{"compound": "Hf(NMe2)4 adsorbed on Si0.5Ge0.5(100)-(2×1), with one Cl on each dimer atom", "system": "adsorbed as the whole molecule, 0.82 per square nanometre", "method": "r2SCAN+rVV10", "remark": "one random arrangement of the alloy; at best metastable, as a reacted form is lower in r2SCAN+rVV10", "shortest bond from adsorbate Hf to surface Cl [Å]": 2.77, "shortest bond from adsorbate N to surface Si [Å]": 1.88, "largest change in Hf-N bond length on adsorption [Å]": 0.288, "largest change in C-N bond length on adsorption [Å]": 0.040, "largest change in C-H bond length on adsorption [Å]": -0.015}
{"compound": "HfCl₄/Ge(100)-(2×1)-Cl (one Cl bonded to each dimer atom)", "system": "adsorbed as the whole molecule, 0.78 per square nanometre", "method": "r2SCAN+rVV10", "shortest bond from adsorbate Hf to surface Cl [Å]": 2.96, "largest change in Hf-Cl bond length on adsorption [Å]": 0.114}